Computed values

HSE06 ΔSCF on r2SCAN+rVV10 geometries run on dried amorphous SiO2, with strained, exposed Si and 1.4 free OH per nm², C atom (in C6H15O3Si; bonded to 2 H, O and C; one of 3 alike) of reacted Si(OEt)4 (split into C6H15O3Si (on O) and C2H5O (on Si)), coverage 0.69 per nm² (remark: its lab check passed, but had no case like this; one small patch, and a learned potential made the glass; the surface is metastable, as it has a lower form; other products may be lower) finished: core-level C 1s binding energy (from the vacuum level of the adsorbate-free surface, calibrated to one measured line) = 292.39 eV